PET-MAD-S 1.6 (machine-learned potential) run on SnPbGe2P2As2 [No. 8] finished: formation energy from the elements = 0.08 eV per atom
DFT-PBEsol run on Sn2BiTaO6 [No. 148] finished: formation energy from the elements = -1.76 eV per atom
DFT-PBE run on W4CoNi [No. 166] (remark: doubtful: it includes the strain energy of another functional's geometry) finished: formation energy from the elements = 0.75 eV per atom
MACE-MPA-0 (machine-learned potential) run on vanadium diarsenide [No. 180] finished: formation energy from the elements = -0.08 eV per atom
PET-OMat-S (machine-learned potential) run on Nb2ZrPdSi4 [No. 6] finished: formation energy from the elements = -0.51 eV per atom
MACE-MPA-0 (machine-learned potential) run on Sc2PN [No. 123] finished: formation energy from the elements = -1.29 eV per atom
DFT-PBE run on Cu2ZnSiO4 [P-3m1] finished: formation energy from the elements = -0.99 eV per atom
DFT-PBE run on CoPtSi4 [I41/amd] (remark: doubtful: it includes the strain energy of another functional's geometry) finished: formation energy from the elements = -0.43 eV per atom
PBEsol+D3(BJ) run on Au2C [P42/mnm] (remark: doubtful: it includes the strain energy of another functional's geometry) finished: formation energy from the elements = 1.44 eV per atom
DFT-PBE run on GaBi5 [No. 189] finished: formation energy from the elements = 0.12 eV per atom
PBEsol+D3 run on CuGaBSe4 [I-4] (remark: doubtful: it includes the strain energy of another functional's geometry) finished: formation energy from the elements = -0.25 eV per atom
PBE+D3(BJ) run on Mg2Cd3Sn3O8 [No. 99] finished: formation energy from the elements = -1.31 eV per atom
SevenNet-0 (machine-learned potential) run on lithium metatantalate [No. 127] finished: formation energy from the elements = -2.66 eV per atom; vs experimental value: LiTaO3 (hexagonal, R3c): formation enthalpy = -1419.2 kJ/mol (298 K)
DFT-PBE run on Fe3C4 [No. 227] (remark: doubtful: it includes the strain energy of another functional's geometry) finished: formation energy from the elements = 1.10 eV per atom
DFT-PBEsol run on PdNiSi2 [No. 31] finished: formation energy from the elements = -0.55 eV per atom
TPSS run on W2N [I41/amd] (remark: doubtful: it includes the strain energy of another functional's geometry) finished: formation energy from the elements = -0.06 eV per atom; vs experimental value: W2N (Fm-3m): formation enthalpy = -17.2 kcal/mol (298 K)